{"formula": "free-standing (111) slab of monoclinic (P21/c) Hf₀.₅Zr₀.₅O₂ with 5 cation layers", "case": "Hf and Zr in alternate planes, bare", "xc": "one-shot HSE06 on r²SCAN+rVV10 orbitals and geometries", "remark": "this method missed its lab check; the k-mesh can miss a band edge", "ionization energy from the bulk VBM averaged over both surfaces [eV]": 8.00}
{"formula": "a free-standing (011) film of 8 cation layers cut from monoclinic (P21/c) HfO2", "case": "with 3 H2O taken up on each face per 37 Å² cell", "xc": "one-shot HSE06 on r²SCAN+rVV10 orbitals and geometries", "remark": "not checked against measurements; sensitive to the arrangement of H; the k-mesh can miss a band edge", "ionisation energy (mean of both faces) [eV]": 6.67, "electron affinity χ (two-surface average) [eV]": 0.80, "theoretical band-gap energy (counting any surface states) [eV]": 5.88}
{"formula": "a free-standing (011) film of 8 cation layers cut from monoclinic (P21/c) ZrO2", "case": "with 1 × (O replaced by NH) on each face per 38 Å² cell", "xc": "one-shot HSE06 on r²SCAN+rVV10 orbitals and geometries", "remark": "this method missed its lab check; sensitive to the arrangement of H; the k-mesh can miss a band edge", "ionization energy from the bulk VBM averaged over both surfaces [eV]": 7.06}